Task: estimate the DFT-r2SCAN result for cleavage along a (111) plane decorated with H interstitials in cobalt disilicide [Fm-3m] (CaF2-type structure, H areal density 2.05 nm⁻² or 1 per 4 in-plane primitive cells, neutral supercell, cut between layers spaced 1.53 Å, Si outermost on both faces) (remark: the guest affects this cut only indirectly).
Answer: rigid decohesion energy at an opening of 0.25 Å 0.413 J m-2, rigid decohesion energy at an opening of 0.45 Å 1.005 J m-2, rigid decohesion energy at an opening of 0.65 Å 1.590 J m-2, rigid decohesion energy at an opening of 0.9 Å 2.207 J m-2, rigid decohesion energy at an opening of 1.4 Å 2.956 J m-2 and rigid decohesion energy at an opening of 2.2 Å 3.273 J m-2

Task: estimate the DFT-r2SCAN result for decohesion at a (111) layer of cadmium atoms substituting for iridium in iridium [Fm-3m] (Γ_Cd = 3.91 nm⁻² (1 per 4 primitive 2D cells), cell charge q = 0, cleaved between atomic planes spaced by 2.22 Å).
Answer: rigid decohesion energy at an opening of 0.25 Å 0.492 J m-2, rigid decohesion energy at an opening of 0.45 Å 1.208 J m-2, rigid decohesion energy at an opening of 0.65 Å 1.932 J m-2, rigid decohesion energy at an opening of 0.9 Å 2.703 J m-2, rigid decohesion energy at an opening of 1.4 Å 3.709 J m-2 and rigid decohesion energy at an opening of 2.2 Å 4.364 J m-2